formula; symmetry; case; theory; remark; result
ordered ZnS0.75Te0.25; R3m; -; Stillinger-Weber (force field); -; volume 22 Å³/atom
YRu2GeSi; I4mm; +2% biaxial strain in the (001) plane; rMS-RPBEl; -; volume 18 Å³/atom
stannite Ag2CdGeSe4; -; -; GGA-PBEsol; -; formation energy -0.3 eV/atom
ordered BCl1.5I1.5; P-6; at 1 GPa; HSE06+D3; -; lowest optical phonon at the zone centre (negative if imaginary) 33.20 cm⁻¹
Pd7Au; C2/m; -; GGA-PBEsol; -; "density 13.14 g/cm³; mean distance to the nearest neighbour 2.742 Å; lattice constant a 18.76 Å; lattice constant b 2.751 Å; lattice constant c 4.770 Å; β of the conventional cell 104.6 °"
LaGa3Al; I4mm; -; HSE; -; density of states within about 0.2 eV of the Fermi level 0.285 states/eV per atom
ScCo4Zn; F-43m; +1.5% uniaxial strain along [111]; r²SCAN; -; "density of states within about 0.2 eV of the Fermi level 0.958 states/eV per atom; spin polarisation near the Fermi level -53.56 %; largest spin moment on one atom 1.757 μB; energy relative to the unstrained cell 1.094 meV/atom; uniaxial stress, positive in tension 1.999 GPa"
B4N3P; Cm; -; AM05; -; mean electron effective mass 0.35 m_e
CaAg2SiSe4; I222; -; r²SCAN; -; volume 24 Å³/atom
KRb3Pt2H4; P-4m2; -; WC; -; computed band gap 1.7 eV
ZrRhAuZn; I-4m2; -; SCAN; doubtful: it includes the strain energy of another functional's geometry; formation energy -0.7 eV/atom
CaZn2WO6; R3; -; GGA-PBEsol; -; "mean electronic relative permittivity 4.976; long-wavelength refractive index (mean over directions) 2.231; birefringence (extraordinary less ordinary index) -0.044"